Computed values

Crystal & Symmetry & Theory & Remark & Maximum zone-center phonon frequency (no LO-TO splitting) [1/cm] \\
\hline
MoVN$_2$ & R$\bar{3}$m & SevenNet-0 (machine-learned potential) & without LO-TO splitting & 501 \\